Formula	System	Method	Remark	min. Si-Si bond distance [Å]	Length of the longest silicon–silicon bond [Å]	Substrate–adsorbate bond distance d(Si–F) [Å]
pristine p(2×2)-reconstructed Si(100) with buckled dimers	surface Si atom (bonded to 3 Si, and to F of the adsorbate; 0.3 Å below the adsorbate-free surface's top heavy atom) beside reacted BF3 (split into BF2 (on Si) and F (on Si)), coverage 0.85 per nm²	r²SCAN+rVV10	other products may be lower	2.36	2.40	1.61